Within r²SCAN+rVV10, the reaction SiH2Cl2(g) → SiH2Cl* + Cl* (dissociative adsorption) at two top atoms that surface each other across a trough (bare Si and bare Si) on otherwise H-terminated Si(110) (1.25 nm² surface cell) is found to have a Si-Si internuclear distance across the new bond in the optimized product structure of 2.37 angstrom and a Cl-Si internuclear distance across the new bond in the optimized product structure of 2.10 angstrom.